Simulation summary

crystal  symmetry  theory  remark  result
ordered CdSe0.5S0.5  P-4m2  HSE  -  calculated Eg (direct) 1.809 eV
Sr3Ti2PbO9  P4/mmm  r²SCAN  doubtful: it includes the strain energy of another functional's geometry  ΔHf -2.90 eV atom⁻¹